r²SCAN predicts that Pb₂MgWO₆ (#31) has a mass density of 9.17 g cm⁻³, a ΔE vs. competing phases of -4 meV per atom and a cohesive energy Ec of 5.34 eV/atom. Measurements on Pb2MgWO6 (C2221) find a density of 9190 kg/m³. r2SCAN+rVV10 gives Ba3Cd2As4 (C2/m) a mass density of 5.87 g cm⁻³, a ΔE vs. competing phases of -9 meV per atom, a cohesive energy Ec of 3.46 eV/atom and a D(EF) of 0.08 per eV per atom. r2SCAN+rVV10 gives GaGeSbTe₄ (#82) a mass density of 5.83 g cm⁻³, a ΔE vs. competing phases of 104 meV per atom, a cohesive energy Ec of 2.94 eV/atom and a D(EF) of 0.08 per eV per atom. r²SCAN gives NiAsP (#9) a mass density of 5.63 g cm⁻³ and a cohesive energy Ec of 3.91 eV/atom.